DFT results

NbMo5Ir2 (P-4m2) / MS1 (remark: doubtful: it includes the strain energy of another functional's geometry) / formation energy: -0.16 eV atom⁻¹
Ba2Zn2PSbO (Cm) / r2SCAN / formation energy: -1.31 eV atom⁻¹
HfIr6Sn (Cmmm), Cmmm site ordering / PET-MAD-S 1.6 (machine-learned potential) / formation energy: -0.42 eV atom⁻¹
α-boron trioxide, relaxed from P31 / MACE-MPA-0 (machine-learned potential) / formation energy: -2.54 eV atom⁻¹; vs experimental value: formation enthalpy -1272.8 kJ/mol, or -2.6383 eV/atom (hexagonal, 298 K)
ordered Ta0.5Nb0.5S2 (Cm) / rev-vdW-DF2 / formation energy: -1.21 eV atom⁻¹
Sb3S4 (R-3m) / LDA / formation energy: -0.29 eV atom⁻¹
stolzite (PWO) / HSE06 / formation energy: -1.89 eV atom⁻¹; vs experimental value: formation enthalpy -1.938 eV/atom (stolzite)
Hf2VMoN2 (Amm2) / r2SCAN / formation energy: -1.00 eV atom⁻¹
ordered In0.8Al0.2As0.4Sb0.6 (Imm2) / r2SCAN / formation energy: -0.29 eV atom⁻¹
CdOsBr6 (R-3) / LAK (remark: doubtful: it includes the strain energy of another functional's geometry) / formation energy: -0.65 eV atom⁻¹
Ag9Cu3Sn4 (Pm) / LDA (remark: doubtful: it includes the strain energy of another functional's geometry) / formation energy: 0.05 eV atom⁻¹
copper(II) molybdate (C2/c) / HSE06 (remark: doubtful: it includes the strain energy of another functional's geometry) / formation energy: -1.44 eV atom⁻¹; vs experimental value: CuMoO4 (P-1): formation enthalpy -225 kcal/mol (298 K)
RuSn2 (I4/mcm) / r2SCAN / formation energy: -0.09 eV atom⁻¹
ordered PbSn0.5Si0.5Sb2 (I-4) / r2SCAN / formation energy: 0.20 eV atom⁻¹
InGa2 (I4/mmm) / RPA@r²SCAN / formation energy: 0.09 eV atom⁻¹
TaTi5C4 (P3m1) / MACE-MPA-0 (machine-learned potential) / formation energy: -0.69 eV atom⁻¹
Pb6SnSTe6 (R3m) / PBEsol / formation energy: -0.38 eV atom⁻¹
InZnVF6 (P312), spins ferromagnetic / LDA / formation energy: -2.75 eV atom⁻¹
MgLu3Rh3Zn2 (Amm2) / PET-MAD-S 1.6 (machine-learned potential) / formation energy: -0.74 eV atom⁻¹
WRu2Zn (P4/mmm) / r2SCAN / formation energy: -0.12 eV atom⁻¹
Sc2Ti2BiSb (I4mm) / TPSS (remark: doubtful: it includes the strain energy of another functional's geometry) / formation energy: -0.59 eV atom⁻¹
ordered Cd0.5Hg0.5S0.75Se0.25 (Pm) / PBEsol / formation energy: -0.42 eV atom⁻¹
RuCrSb2 (Pmc2_1) / HSE06 (remark: doubtful: it includes the strain energy of another functional's geometry) / formation energy: -0.20 eV atom⁻¹
BaVO2H (P4/mmm) / r2SCAN / formation energy: -2.26 eV atom⁻¹